First-principles data

## water-induced Ge–H bond scission in the GeH(GeH$_3$)$_2$–H cluster model of Ge in aqueous media, 4 further explicit waters, in pure water, direct path with no adduct
LC-ωPBE-D3(BJ)/SMD//B3LYP-D4 results
remark: this method missed its lab check
Gibbs energy of the reactant complex relative to the separated reactants (25 °C): 20.2 kJ/mol
Gibbs energy of the transition state relative to the separated reactants (Ge-O forms, Ge-H breaks and 5 H transfers, 25 °C): 189.7 kJ/mol
Gibbs energy of the product complex relative to the separated reactants (25 °C): 25.8 kJ/mol

## the aqueous cleavage of the Si-O bond of Si(OH)3-OPO(OH)2 (a cluster model of phosphosilicate glass) by HF, 3 further explicit waters, etchant at 1 mol/L, associative path
DLPNO-CCSD(T)/CBS//B3LYP-D4 plus ωB97M-V/SMD solvation results
remark: this method missed its lab check
Gibbs energy of the reactant complex relative to the separated reactants (25 °C): -0.3 kJ/mol
Gibbs energy of the first transition state relative to the separated reactants (Si-F forms and H transfer, 25 °C): 36.3 kJ/mol
Gibbs energy of the intermediate relative to the separated reactants (adduct, 25 °C): -8.8 kJ/mol
Gibbs energy of the second transition state relative to the separated reactants (Si-O breaks, 25 °C): -2.6 kJ/mol
Gibbs energy of the product complex relative to the separated reactants (25 °C): -26.4 kJ/mol

## wet-chemical oxidation of the Si-C bond in a SiOCH low-k dielectric (Si(OH)$_3$-CH$_3$ cluster) by aqueous H$_2$O$_2$, 3 further explicit waters, etchant at 1 mol/L, multistep oxidation
DLPNO-CCSD(T)/CBS//B3LYP-D4 plus ωB97M-V/SMD solvation results
remark: this method missed its lab check
Gibbs energy of the reactant complex relative to the separated reactants (25 °C): 23.2 kJ/mol
Gibbs energy of the intermediate relative to the separated reactants (adduct, 25 °C): 113.4 kJ/mol
Gibbs energy of the second transition state relative to the separated reactants (C-O forms, Si-C breaks and O-O breaks, 25 °C): 170.5 kJ/mol
Gibbs energy of the product complex relative to the separated reactants (25 °C): -322.8 kJ/mol

## Hf–O bond rupture upon HF$_2$⁻ attack on the Hf-silicate model compound Hf(OH)$_3$-OSi(OH)$_3$ in aqueous media, 3 further explicit waters, etchant at 1 mol/L, a path on which the metal first binds the new group
ωB97M-V/C-PCM//B3LYP-D4 results
remark: this method missed its lab check; includes the metal's uptake of water; the metal may hold too few waters; forms with a further bridge, which can be much lower, were left out
Gibbs energy of the reactant complex relative to the separated reactants (25 °C): -78.9 kJ/mol
Gibbs energy of the first transition state relative to the separated reactants (Hf-F forms, 25 °C): -47.0 kJ/mol
Gibbs energy of the first intermediate relative to the separated reactants (with the bond whole and a new group other than water on the metal, 25 °C): -129.6 kJ/mol
Gibbs energy of the second transition state relative to the separated reactants (Hf-F forms, 25 °C): -61.5 kJ/mol
Gibbs energy of the second intermediate relative to the separated reactants (with the bond whole and a new group other than water on the metal, 25 °C): -155.8 kJ/mol
Gibbs energy of the third transition state relative to the separated reactants (2 H transfers, 25 °C): -112.8 kJ/mol

## In-O cleavage by aqueous HO$_2$⁻ (O-O bond preserved) in an In(OH)$_2$(H$_2$O)-OIn(OH)$_2$(H$_2$O) cluster representing In$_2$O$_3$, 3 further explicit waters, etchant at 1 mol/L, a path on which the metal first binds the new group
ωB97M-V/SMD//B3LYP-D4 results
remark: this method missed its lab check; includes the metal's uptake of water; the metal may hold too few waters; forms with a further bridge, which can be much lower, were left out
Gibbs energy of the reactant complex relative to the separated reactants (25 °C): -63.5 kJ/mol
Gibbs energy of the first intermediate relative to the separated reactants (with the bond whole and a new group other than water on the metal, 25 °C): -62.4 kJ/mol
Gibbs energy of the second transition state relative to the separated reactants (2 H transfers, 25 °C): -54.5 kJ/mol
Gibbs energy of the second intermediate relative to the separated reactants (with the bond whole and a new group other than water on the metal, 25 °C): -70.3 kJ/mol
Gibbs energy of the third transition state relative to the separated reactants (In-O breaks, 25 °C): -30.2 kJ/mol
Gibbs energy of the product complex relative to the separated reactants (25 °C): -40.0 kJ/mol

## Si–N bond cleavage in Si(CH$_3$)(OH)$_2$-NHSiH$_3$ (a cluster model of SiCN) by OH⁻ in aqueous solution, 3 further explicit waters, etchant at 1 mol/L, associative path
DLPNO-CCSD(T)/CBS//B3LYP-D4 plus ωB97M-V/SMD solvation results
remark: this method missed its lab check
Gibbs energy of the reactant complex relative to the separated reactants (25 °C): 8.4 kJ/mol
Gibbs energy of the first transition state relative to the separated reactants (Si-O forms, 25 °C): 56.7 kJ/mol
Gibbs energy of the intermediate relative to the separated reactants (adduct, 25 °C): 38.3 kJ/mol
Gibbs energy of the second transition state relative to the separated reactants (Si-N breaks and H transfer, 25 °C): 70.2 kJ/mol
Gibbs energy of the product complex relative to the separated reactants (25 °C): -34.2 kJ/mol

## aqueous oxidation of the Si-B bond of SiH2(OH)-BH3⁻ (a cluster model of boron-doped silicon) by H2O2, 3 further explicit waters, etchant at 1 mol/L, one-step oxidation
ωB97M-V/SMD//B3LYP-D4 results
remark: this method missed its lab check
Gibbs energy of the reactant complex relative to the separated reactants (25 °C): 22.4 kJ/mol
Gibbs energy of the product complex relative to the separated reactants (25 °C): -465.4 kJ/mol

## aqueous cleavage of the Si-O bond of Si(CH3)2-O in the ring Si(CH3)2O(SiH2O)2 (a cluster model of a low-k organosilicate) by HF, 3 further explicit waters, etchant at 1 mol/L, associative path
LC-ωPBE-D3(BJ)/SMD//B3LYP-D4 results
remark: this method missed its lab check
Gibbs energy of the reactant complex relative to the separated reactants (25 °C): 29.5 kJ/mol
Gibbs energy of the intermediate relative to the separated reactants (adduct, 25 °C): 92.3 kJ/mol
Gibbs energy of the product complex relative to the separated reactants (25 °C): 9.6 kJ/mol

## reaction of the WO$_3$ model cluster WO$_2$(OH)-OWO$_2$OH with HF$_2$⁻ and NH$_4$⁺ in water that breaks the W–O bond, 3 further explicit waters, etchant at 1 mol/L, its parts already together, a path on which the metal first binds the new group
r2SCAN-D4/SMD//B3LYP-D4 results
remark: this method missed its lab check; includes the metal's uptake of water; the metal may hold too few waters; forms with a further bridge, which can be much lower, were left out
Gibbs energy of the reactant complex relative to the separated reactants (25 °C): -46.1 kJ/mol
Gibbs energy of the first transition state relative to the separated reactants (W-F forms, 25 °C): -17.5 kJ/mol
Gibbs energy of the first intermediate relative to the separated reactants (with the bond whole and a new group other than water on the metal, 25 °C): -58.8 kJ/mol
Gibbs energy of the second transition state relative to the separated reactants (W-F forms and H transfer, 25 °C): -41.3 kJ/mol
Gibbs energy of the second intermediate relative to the separated reactants (with the bond whole and a new group other than water on the metal, 25 °C): -89.0 kJ/mol
Gibbs energy of the third transition state relative to the separated reactants (W-O breaks, 25 °C): -40.5 kJ/mol

## aqueous cleavage of the Ti-N bond of Ti(OH)3-NHTi(OH)3 (a cluster model of the oxidised surface of a nitride of Ti) by oxalic acid, 3 further explicit waters, etchant at 1 mol/L, a path on which the metal first binds the new group
r2SCAN-D4/SMD//B3LYP-D4 results
remark: this method missed its lab check; includes the metal's uptake of water; the metal may hold too few waters; forms with a further bridge, which can be much lower, were left out
Gibbs energy of the reactant complex relative to the separated reactants (25 °C): -14.7 kJ/mol
Gibbs energy of the first transition state relative to the separated reactants (Ti-O forms and H transfer, 25 °C): -5.9 kJ/mol
Gibbs energy of the first intermediate relative to the separated reactants (with the bond whole and a new group other than water on the metal, 25 °C): -35.5 kJ/mol
Gibbs energy of the second transition state relative to the separated reactants (Ti-O forms, 25 °C): -26.8 kJ/mol
Gibbs energy of the second intermediate relative to the separated reactants (with the bond whole and a new group other than water on the metal, 25 °C): -99.6 kJ/mol
Gibbs energy of the product complex relative to the separated reactants (25 °C): -143.1 kJ/mol

## aqueous cleavage of the Hf-O bond of Hf(OH)3-OZr(OH)3 (a cluster model of doped or mixed HfO2) by water, 3 further explicit waters, in pure water, hydrolysis
ωB97M-V/C-PCM//B3LYP-D4 results
remark: this method missed its lab check; includes the metal's uptake of water; the metal may hold too few waters; forms with a further bridge, which can be much lower, were left out
Gibbs energy of the reactant complex relative to the separated reactants (25 °C): -112.0 kJ/mol
Gibbs energy of the transition state relative to the separated reactants (Hf-O breaks, 25 °C): -42.8 kJ/mol
Gibbs energy of the product complex relative to the separated reactants (25 °C): -43.5 kJ/mol

## Si–N bond cleavage in Si(OH)$_3$-N(SiH$_3$)$_2$ (a silicon nitride cluster model) by HF$_2$⁻ with NH$_4$⁺ in aqueous solution, 3 further explicit waters, etchant at 1 mol/L, its parts already together, associative path
ωB97M-V/SMD//B3LYP-D4 results
remark: this method missed its lab check
Gibbs energy of the reactant complex relative to the separated reactants (25 °C): 26.7 kJ/mol
Gibbs energy of the first transition state relative to the separated reactants (Si-F forms and H transfer, 25 °C): 54.2 kJ/mol
Gibbs energy of the first intermediate relative to the separated reactants (adduct, 25 °C): 38.6 kJ/mol
Gibbs energy of the second transition state relative to the separated reactants (H transfer, 25 °C): 62.6 kJ/mol
Gibbs energy of the second intermediate relative to the separated reactants (adduct, 25 °C): 25.8 kJ/mol
Gibbs energy of the third transition state relative to the separated reactants (Si-N breaks, 25 °C): 26.1 kJ/mol